DFT results

rev-vdW-DF2 predicts that atomic nitrogen occupying a subsurface interstice of the stepped Ru(10-15) facet (weakest-bound N at 4.9 atoms/nm² (5/cell), most stable subsurface site at depth ≤ 2.15 Å, others still adsorbed) (remark: this method missed its lab check on pure metals) has an energy relative to N on the surface of 1.27 eV.
rev-vdW-DF2 gives N occupying an interstitial site under the Al-terminated (110) surface of gamma-TiAl (indices of the four-atom cell, the most weakly bound atom of an adsorbed layer of 4.4 N atoms/nm² (3 per cell), with the others left on the surface, most stable site 2.15 to 5 Å deep) (remark: this method missed its lab check on pure metals) an energy relative to N on the surface of -1.16 eV.